DFT results

Calculations on a Ge(Bi) center in Bi2YLa in R-3m (1/14 substitution) with PBEsol yield a substitutional energy of 0.74 eV.
Calculations on Ta substituting for Ge (4-fold site) in gamma-Ge3N4 in Fd-3m (1 in 12) with HSE06 (remark: doubtful: it includes the strain energy of another functional's geometry) yield a substitutional energy of -0.30 eV.
With PET-OMat-S (machine-learned potential), we obtain for an Y(La) center (15-fold site) in AlLa3O in Cmcm (1/18 substitution) a substitutional energy of -0.11 eV.
With LDA, we obtain for a Hf(Zr) center in V4NbZr in F-43m (1/4 substitution) (remark: doubtful: it includes the strain energy of another functional's geometry) a substitutional energy of -0.15 eV.
With OFR2, we obtain for a Te(B) center in V3B2 in P4/mbm (1/12 substitution) (remark: doubtful: it includes the strain energy of another functional's geometry) a substitutional energy of 5.58 eV.
Calculations on a S(O) center (next to 4 Nd) in neodymium stannate in Fd-3m (1/28 substitution) with PBEsol (remark: doubtful: the run may have ended in a false, metastable or unconverged electronic or spin state) yield a substitutional energy of 5.40 eV.
With r2SCAN+rVV10, we obtain for a Re(Ni) center in L10 FeNi in P4/mmm (1/16 substitution) (remark: doubtful) a substitutional energy of 1.47 eV.
With PBEsol, we obtain for Cd substituting for Zn in Ca2Ag5Zn2 in P4/mmm (1 in 8) a substitutional energy of 0.19 eV.
Calculations on a Rh(Co) center (16-fold site) in Co5Hf in F-43m (1/20 substitution) with vdW-DF (remark: doubtful: it includes the strain energy of another functional's geometry) yield a substitutional energy of -0.61 eV.
Calculations on Ta substituting for Sc in ScPdIn5 in P4/mmm (1 in 4) with r2SCAN yield a substitutional energy of 3.11 eV.
Calculations on a Hf(Sr) center (14-fold site) in Al6Sr5 in P-6m2 (1/20 substitution) with LDA (remark: doubtful: it includes the strain energy of another functional's geometry) yield a substitutional energy of 0.67 eV.
Calculations on a Cd(Pd) center in Au4Pd2Ca in I4/mmm (1/8 substitution) with r2SCAN yield a substitutional energy of -0.46 eV.
Calculations on an Ag(Pd) center (next to 2 Ge and 9 Pd) in Pd5Ge in C2/m (1/30 substitution) with HSE06 yield a substitutional energy of 0.55 eV.
Calculations on an As(Ge) center in calcium metagermanate perovskite in Pnma (1/8 substitution) with r2SCAN+D3(BJ)-ATM yield a substitutional energy of 2.94 eV.
With r2SCAN, we obtain for a Pb(Sn) center (site 1 of 4) in Sn5Ga3Ba2 in C222 (1/15 substitution) a substitutional energy of 0.09 eV.
Calculations on a Sb(P) center (site 2 of 2) in CsSiP2O7F in P2_1 (1/8 substitution) with PET-OMat-S (machine-learned potential) (remark: doubtful: the cell isn't fully relaxed) yield a substitutional energy of 4.82 eV.
With PET-OMAD-S (machine-learned potential), we obtain for an Al(Sn) center (site 1 of 2) in Sn6Ru4Ca in I-42m (1/18 substitution) a substitutional energy of 0.14 eV.
Calculations on an Y(La) center (6-fold site) in Ti3La4O12 in R-3 (1/12 substitution) with r2SCAN-L (remark: doubtful: it includes the strain energy of another functional's geometry) yield a substitutional energy of 0.26 eV.
Calculations on an In(Al) center in AlGa3N4 in Fmm2 (1/4 substitution) with r2SCAN yield a substitutional energy of 3.51 eV.
With PBEsol, we obtain for a Li(Pd) center (next to 2 Cu, 3 In and 7 Pd) in InCuPd4 in C2/m (1/24 substitution) a substitutional energy of -0.55 eV.
With LDA, we obtain for a Sn(P) center in PH4I in P4/nmm (1/8 substitution) (remark: doubtful: it includes the strain energy of another functional's geometry) a substitutional energy of 3.09 eV.
Calculations on Bi substituting for Al (site 1 of 2) in D022 TaAl3 (1 in 27) with r2SCAN yield a substitutional energy of 3.77 eV.
Calculations on a Pb(Al) center (site 2 of 2) in Al4Ga3N7 in C2/m (1/16 substitution) with r2SCAN yield a substitutional energy of 8.60 eV.
With PBEsol+D3(BJ), we obtain for an In(Si) center (next to 3 C) in Ge2SiC in Pm (1/6 substitution) (remark: doubtful: it includes the strain energy of another functional's geometry) a substitutional energy of 0.68 eV.